DFT results

(10-1) monoclinic Zr5Se surface (space group C2/m)
functional: DFT (r2SCAN)
electron work function: 3.53 eV

(10-14) rhombohedral VMgO3 surface (space group R-3)
functional: DFT (r2SCAN)
surface energy: 1.05 J/m²

(110) tetragonal Ga4ZnIr5 surface (space group P4/mmm)
functional: DFT (r2SCAN)
electron work function: 5.05 eV

orthorhombic Ra5Si2N6 (space group P2_12_12_1), K dopant on a Ra site (K(Ra))
functional: the study of a defect (r²SCAN, against HSE06's band edges, with one trapped carrier's self-interaction removed)
mid-gap defect formation energy in the most favourable chemical-potential limit: 1.28 eV